Calculated properties

[r2SCAN+rVV10] bare Cu(111), surface Cu atom (bonded to 9 Cu, and to B of the adsorbate; level with the adsorbate-free surface's top heavy atom; one of 2 alike) beside the adsorbed product of the step BH3 → BH2* + H*, coverage 1.14 per nm² (remark: the product may have lower forms): shortest Cu–Cu bond length = 2.51 Å, maximum bond distance r_max(Cu–Cu) = 2.56 Å, r(Cu_surf–B_ads) = 2.12 Å